Simulation summary

MoF3 + S⁻ channel of DEA to gaseous MoSF3 | r²SCAN-D4//ωB97X-D3(BJ) (remark: not checked against measurements) | thermochemical threshold at 0 K 2.08 eV
prereaction complex for gas-phase formation of Pt(SiH3)2Cl2(CO) from PtCl2(CO) and Si2H6 by oxidative addition (OA), multiplicity: singlet | PBE0-D3(BJ)//ωB97X-D3(BJ) (remark: not checked against measurements) | enthalpy change from the free reactants at 298 K -141.4 kJ/mol
amorphous ternary oxide containing indium and zinc in a mole ratio of 1 to 5, In atom (neighbours O at 2.11, 2.16, 2.17, 2.34, 2.35 and 2.43 Å; nearest metal Zn at 2.99 Å; 4.33 Å from the defect) at an O vacancy (charge +1; the missing O was bonded to 3 In; nearest metals In at 1.9 Å, In at 2.2 Å, In at 2.9 Å, Zn at 3.1 Å and Zn at 3.2 Å) | HSE06 on r²SCAN geometries (remark: a learned potential made the glass; it may ionize in a larger cell; this form is never the stable one in HSE06) | s-projected atomic spin population (PAW sphere) 0.003 electrons | p component of the local spin magnetization in the PAW sphere 0.001 electrons | d component of the site-projected spin magnetisation (PAW sphere) 0.000 electrons
reaction Ru(C6H6)(chd)* → Ru(chd)* + C6H6* on Al-terminated RuAl(100), chd: 1,3-cyclohexadiene | r²SCAN+rVV10//rev-vdW-DF2 (remark: the same calculation in rev-vdW-DF2 missed its lab check; only an estimate, as no saddle converged) | barrier height from the adsorbed reactant to the transition state 1.77 eV | transition-state energy relative to the gas-phase reactant 1.09 eV
the aqueous reaction Si(NH2)3(N(SiH3)2) + H2O2 → Si(NH2)3(OOH) + SiH3(NHSiH3), undissociated molecules at 1 mol/L in pure water, no explicit solvent | DLPNO-CCSD(T)/CBS//B3LYP-D4 plus ωB97M-V/SMD solvation (remark: checked against only a few measurements) | ΔG at 25 °C -25.8 kJ/mol
gas-phase InOF fragmenting into InO and atomic fluorine | ωB97M-V//ωB97X-D3(BJ) (remark: not checked against measurements) | ΔE_diss(0 K) 3.88 eV
melt-quenched amorphous InGaZnO4 (quench rate 3 K/ps), Ga atom (bonded to 4 O at 1.79 to 1.90 Å), pristine, quenched model 3 | r²SCAN with semicore states (remark: such values missed their lab check; a learned potential made the glass) | ⁷¹Ga NMR quadrupolar coupling parameter C_Q 14.3 MHz
amorphous HfO2 with 6.7 OH per nm², reaction O-[C6H11]* + MoCl5 → O-MoCl4* + [C6H11]Cl at a full inhibitor layer of 3-hexyne (bound by hexyne + H* → C6H11*; 2.5 per nm²), less one molecule per cell,, 1.19 nm² cell, gas at 10 Pa | transition-state theory on rev-vdW-DF2//r²SCAN+rVV10 (remark: not checked against measurements; one patch of a glass that a learned potential made; with estimated vibrations) | log10(net TOF / s⁻¹) at 250 °C, without competing reactions -6.2 | log10(net TOF / s⁻¹) at 400 °C, without competing reactions -5.3 | log10(net TOF / s⁻¹) at 550 °C, without competing reactions -4.6
V_O near the interface of m-HfO2 (001) over amorphous SiO2, interface 1, 5.9 Å deep in monoclinic HfO2, 3 bonds to Hf | r2SCAN (remark: one site in one model; the same calculation in HSE06 missed its lab check) | (+2/+1) charge transition level above the VBM of monoclinic HfO2 2.80 eV | (+1/0) charge transition level above the VBM of monoclinic HfO2 3.33 eV | (0/-1) charge transition level above the VBM of monoclinic HfO2 4.57 eV
AlSb (F-43m), interstitial Zn | r²SCAN+rVV10 | net atomic charge of Zn from Bader analysis, defect charge state +2 0.22 e | net atomic charge of Zn from Bader analysis, defect charge state +1 0.10 e | net atomic charge of Zn from Bader analysis, defect charge state 0 -0.26 e
thermal atomic layer deposition of molybdenum on Mo(110) from alternating pulses of CpMo(CO)3H and (CH3)3CNH2, doses: 10 Pa for 2 s then 100 Pa for 10 s, with 5 s purges | a mean-field microkinetic model on RPBE//rev-vdW-DF2 (worse than guessing on published processes) (remark: this model missed its lab check; the model has no sink for the precursor's carbon, so any that stays limits growth; no growth of Mo, with solid C favoured; that may be false, as this functional puts deposition too far uphill; the precursor alone deposits more if its residues can form a compound) | net Mo GPC at 300 °C 0.00 atoms/nm²
amorphous multicomponent oxide with In, Ga and Zn cations in a mole ratio of 5:1:6, O atom (neighbours Zn at 1.92 Å (which has 4 O), In at 2.15 Å (5 O), In at 2.25 Å (6 O), In at 2.33 Å (6 O)), quenched structure 4, no defects, broadening of 1 eV, energy axis shifted so the ZnO peak matches experiment | LAK with a full core hole on r²SCAN geometries (remark: such values missed their lab check; a learned potential made the glass) | O K-edge absorption threshold (taken at a cross-section of 0.25 Mb) 531.65 eV | intensity-weighted mean energy of the O K-edge absorption (528–548 eV) 538.22 eV | O K-edge XAS peak position (1st of 3 peaks) 533.3 eV | O K-edge photoabsorption peak location (no. 2 of 3) 539.1 eV | O K-edge absorption peak energy (3rd of 3 peaks) 545.0 eV